Sr₄SbAsBr₂ in P2₁/m, monoclinic by HSE06 hybrid DFT -> volume 35.5 Å³/atom